Computed values

Task: estimate the r2SCAN+U result for NaMnIO6 in P312.
Answer: electron effective mass m* 0.99 m_0

Q: What does r2SCAN+rVV10 give for As4Hg3O12 in P-31m?
A: The electron effective mass m* is 0.23 m_0.

Task: estimate the r2SCAN+rVV10 result for LaIn2I5 in P21/m.
Answer: electron effective mass m* 5.29 m_0

Q: What does r2SCAN give for antimony oxysulfide (Sb2OS2) in P4/nmm?
A: The electron effective mass m* is 0.25 m_0.